| crystal | case | theory | remark | zero-point correction to the adsorption energy before reaction [eV] | zero-point correction to the reaction energy (from the separated reactants to the product) [eV] |
|---|---|---|---|---|---|
| Si0.5Ge0.5(100) 2×1 with a single H bonded to each dimer atom | etch step (*Ge)(*GeH)(*Si)SiH + HCl(g) → (*Ge)(*Si)SiHCl + *GeH2 (HCl breaking the Si-Ge dimer bond), starting geometry around one Si atom: bonds of 1.49 Å (Si-H), 2.36 Å (Si-Si), 2.40 and 2.45 Å (Si-Ge), in a cell of 1.22 nm² | r2SCAN+rVV10 | one random arrangement of the alloy | 0.03 | 0.06 |